Simulation summary

LAK on r²SCAN geometries gives a Ga atom (bonded to 4 O; 3.37 Å from the defect) at an O vacancy (charge +2; the missing O was bonded to 1 In and 3 Zn; nearest metals Zn at 2.2 Å, In at 2.2 Å, Zn at 2.4 Å, Zn at 2.5 Å and Zn at 3.3 Å) in InGaZnO4 with an amorphous structure (remark: such values missed their lab check; a learned potential made the glass) a ⁷¹Ga quadrupolar coupling constant C_Q of -14.3 MHz.